{"formula": "corundum (Al2O3)", "case": "C–Mg defect pair (C_O–Mg_Al), charge 0, spin 1/2, about C1 symmetry, nucleus: Al with 5 O at 1.79 to 2.06 Å and 1 C at 2.00 Å, 2.0 Å from the atom with the most spin", "xc": "DD-PBE0 on HSE06 geometries", "remark": "the isotropic part lacks core polarization", "²⁷Al isotropic hyperfine coupling constant [MHz]": 15.1, "²⁷Al anisotropic hyperfine constant b (A∥ = a + 2b) [MHz]": 5.63}
{"formula": "wurtzite AlN", "case": "Li–vacancy defect pair (Li_Al–V_N), charge +2, spin 1/2, about Cs symmetry, nucleus: Al with 4 N at 1.86 to 1.90 Å, 1.9 Å from the atom with the most spin, mean of 2 alike", "xc": "PBEsol on HSE06 geometries", "remark": "the isotropic part lacks core polarization", "²⁷Al isotropic hyperfine coupling constant [MHz]": -17.3, "²⁷Al anisotropic hyperfine constant b (A∥ = a + 2b) [MHz]": 0.59}